{"formula": "frohbergite (iron ditelluride)", "case": "(001) surface plane, t_film = 9.7 Å", "xc": "DFT-LDA", "remark": "doubtful: it includes the strain energy of another functional's geometry", "surface energy [J/m²]": 1.2}
{"formula": "CdIn4As4S", "sg": "R3m", "case": "(11-20) surface, 4.3 Å film", "xc": "r²SCAN+D3(BJ)", "electron affinity [eV]": 3.6}
{"formula": "ordered InP₀.₂₅As₀.₅Sb₀.₂₅", "sg": "R3m", "case": "neutral P antisite on the Sb site, relative to the pure elements, supercell of 32 atoms", "xc": "WC", "defect formation energy [eV]": -0.4}
{"formula": "Mn₂Fe₃ intermetallic", "case": "slab cut parallel to the (001) plane, ~13 Å slab cut parallel to {310} of the cubic parent structure, with Ti occupying the outermost Mn sites", "xc": "r2SCAN meta-GGA", "remark": "doubtful", "net moment [μB per atom]": 1.4}
{"formula": "In2WO6", "sg": "P42/mnm", "case": "(001) surface, 9.6 Å film", "xc": "GGA-PBE", "mean distance to the nearest neighbour [Å]": 1.974, "distance between the film's outermost nuclei [Å]": 7.736, "shortest distance between two atoms [Å]": 1.893}
{"formula": "ordered Hf₀.₅Zr₀.₅PCl", "sg": "Pm", "case": "two-dimensional crystal, 1L nanosheet", "xc": "PET-OMat-S+D3(BJ) (machine-learned potential)", "energy of formation [eV per atom]": -1.1}
{"formula": "ordered Hf₀.₂₅Zr₀.₇₅N", "sg": "Pmmm", "case": "C incorporated on the N sublattice (site 3 of 3), 1 of 16 replaced", "xc": "GGA-PBE", "substitution energy [eV]": 1.3}
{"formula": "alpha-tungsten disilicide", "case": "Mo incorporated on the W sublattice, biaxial ε∥ = -0.5% on (001), doping level 1/9", "xc": "MACE-MPA-0 (machine-learned potential)", "substitution energy [eV]": -0.4}
{"formula": "ordered Ga₀.₅Al₀.₅As", "sg": "Pmn2₁", "xc": "GGA-PBEsol", "theoretical smallest direct gap [eV]": 1.128}
{"formula": "4H-silver", "case": "substitutional Pt impurity (site 1 of 2), dopant: Pt, 25%", "xc": "GGA-PBEsol", "density of states within about 0.4 eV of the Fermi level [states/eV per atom]": 0.332}
{"formula": "Pt5Al3", "sg": "Pbam", "xc": "GGA-PBE", "density of states within about 0.4 eV of the Fermi level [states/eV per atom]": 0.276}
{"formula": "niobium molybdenum selenide NbMoSe₄", "sg": "Cm", "xc": "MACE-MPA-0 (machine-learned potential)", "remark": "doubtful: it includes the strain energy of another functional's geometry", "energy of formation [eV per atom]": -0.7}
{"formula": "L12 MnZn3", "sg": "Pm-3m", "case": "(111) surface, 8.8 Å film", "xc": "DFT-LDA", "remark": "not the ground state; doubtful: it includes the strain energy of another functional's geometry", "surface energy [J/m²]": 1.5}
{"formula": "zinc aluminum carbide ZnAl₃C₃", "sg": "R3m", "case": "(112̄0) surface plane, t_film = 8.4 Å", "xc": "GGA-PBEsol", "work function [eV]": 4.9}
{"formula": "MgInAlO4", "sg": "R3m", "case": "(11-20) surface, 6.6 Å film", "xc": "GGA-PBEsol", "surface energy [J/m²]": 1.3}
{"formula": "Fe₂Co₅ intermetallic", "sg": "C2/m", "xc": "EAM (force field)", "lowest optical phonon at the zone centre (negative if imaginary) [cm⁻¹]": 129.7}